We ran HSE06-D3(BJ)//r2SCAN+rVV10 on the etch step (*O)3Si(NH2) + HF(g) + HF(g) → (*O)2SiF(NH2) + *OH + HF(g) (HF breaking the Si-O back bond, with a second HF as the proton's relay) on α-cristobalite SiO2(101) at 4.9 NH2/nm² (1.63 nm² surface cell) (remark: not checked against measurements; a better way to the gas may need less; the surface is metastable, as it has a lower form) and found that its desorption energy of the gas-phase product is 0.59 eV.